With PET-OMat-S (machine-learned potential), we obtain for HfV3O8 [Pmmm] a lowest zone-centre optic mode frequency (negative when imaginary) of 35.03 cm-1.
Calculations on zinc-blende InAs [F-43m] (+3% biaxial strain in the (110) plane, other dimensions held) with SevenNet-l3i5 (machine-learned potential) yield a lowest zone-centre optic mode frequency (negative when imaginary) of 185.6 cm-1.
With PET-OMat-S (machine-learned potential), we obtain for Cr3Fe3Sn2 [P-6m2] a lowest zone-centre optic mode frequency (negative when imaginary) of 88.93 cm-1.
With GGA-PBEsol, we obtain for CoAl3 [Pm-3m] a lowest zone-centre optic mode frequency (negative when imaginary) of 149.5 cm-1.
Calculations on ordered Si0.5Ge0.5 [Cm] with GGA-PBEsol yield a lowest zone-centre optic mode frequency (negative when imaginary) of 85.88 cm-1.
With vdW-DF-cx, we obtain for MgCuO2 [P4/mmm] a lowest zone-centre optic mode frequency (negative when imaginary) of -198.0 cm-1.
With MACE-MPA-0 (machine-learned potential), we obtain for Sr5OSe4 [I4/mmm] a lowest zone-centre optic mode frequency (negative when imaginary) of -132.9 cm-1.
With PET-OMAD-S (machine-learned potential), we obtain for ordered Cd0.5Zn0.5Te [P3m1] (+3% biaxial strain parallel to (0001), zero out-of-plane strain) a lowest zone-centre optic mode frequency (negative when imaginary) of 36.77 cm-1.
Calculations on W3Cr3Ga2 [Pmm2] with PET-OMat-S (machine-learned potential) yield a lowest zone-centre optic mode frequency (negative when imaginary) of 97.25 cm-1.
With r²SCAN, we obtain for α-MoB2 [P6/mmm] ([0001]–[11-20] shear strain: +1.5%) (remark: doubtful: differences from other cells or methods may come from unequal k-meshes, smearings or other settings) a lowest zone-centre optic mode frequency (negative when imaginary) of 280.3 cm-1.
Calculations on ordered Ti2Ge0.5Si0.5 [P-6m2] with GGA-PBE yield a lowest zone-centre optic mode frequency (negative when imaginary) of 131.2 cm-1.
Calculations on AlH3 [R-3c] with GGA-PBE yield a lowest zone-centre optic mode frequency (negative when imaginary) of 308.0 cm-1.
Calculations on Ge2CO2 [I-4m2] ((001) biaxial strain, ε = -0.5%) with SevenNet-l3i5+D3(BJ) (machine-learned potential) (remark: doubtful: it relaxed to a cell whose proportions differ from the given one's by over 8%) yield a lowest zone-centre optic mode frequency (negative when imaginary) of 144.1 cm-1.
Calculations on ordered AlAs0.5Sb0.5 [R3m] ((0001) biaxial strain, ε = -0.75%) with PBE+D3(BJ) yield a lowest zone-centre optic mode frequency (negative when imaginary) of 57.94 cm-1.
Calculations on ZrSnCl6 [P-31m] with optB88-vdW yield a lowest zone-centre optic mode frequency (negative when imaginary) of 28.33 cm-1.
Calculations on YTaO4 [P-4m2] with GGA-PBE yield a lowest zone-centre optic mode frequency (negative when imaginary) of -175.5 cm-1, an average ε_∞ of 5.815, a direction-averaged n(0) of 2.412 and a birefringence Δn (n_e − n_o) of -0.281.